anti-Ruddlesden–Popper Ca4As2O in I4/mmm (+2% uniaxial strain along [001], other dimensions held) was studied in DFT-PBEsol (remark: without LO-TO splitting), where its highest zone-center phonon equals 426 cm⁻¹.
Co3NiSi8 in C2/m (uniaxial strain ∥ [001]: -2.4%) was studied in GFN1-xTB (tight binding), where its energy relative to the unstrained cell equals 2.963 meV/atom and its uniaxial stress, positive in tension equals -2.938 GPa.